Y₂Rh₂Si (No. 15), (110) slab by DFT (r2SCAN) -> specific surface energy 1.42 J/m2
PbNb₈O₂₁ (No. 13), (100) slab by DFT (r2SCAN) -> specific surface energy 0.54 J/m2
CoPt (No. 12) by DFT (r2SCAN) -> formation energy from the elements -0.08 eV/atom; vs experimental value: CoPt (P4/mmm): formation enthalpy -26.8 kJ/mol, or -0.139 eV/atom (ordered)
Zr₂CN (No. 194) by DFT (r2SCAN) -> bulk modulus B0 235 GPa
Ba₃B₂N₄ (No. 19), neutral nitrogen vacancy by DFT (r2SCAN) -> net magnetic moment of the vacancy supercell relative to the pristine supercell 1 μ_B
HgMoO₄ (No. 63) by r2SCAN+U -> net magnetic moment μ 0.00 μB/atom
Os₂GeSi₂ (No. 60), (100) slab by DFT (r2SCAN) (remark: may be polar) -> specific surface energy 2.17 J/m2
Li₃YPt₂In₂ (No. 160) by DFT (r2SCAN) -> volume per atom 17.9 A^3/atom